First-principles data

formula  space group  system  theory  result
tetragonal chalcocite (cuprous sulfide)  -  element: Cu, temperature: 600, vacancies: 0  PET-MAD corrected by r2SCAN, by classical dynamics  log Cu tracer diffusivity (or upper bound) in the defect-free crystal at 600 K -4.99 log₁₀ of cm²/s; log₁₀ Cu-ion conductivity (or upper bound) of the defect-free crystal at 600 K from MD with a DFT-corrected potential 0.48 S/cm; Arrhenius activation energy of copper diffusivity in the pristine bulk crystal from MD simulations using a DFT-corrected machine-learning potential 0.19 eV
Gd3O(CO3)3(OH)  P31c  -  DFT-HSE06  computed minimum direct band gap 6.06 eV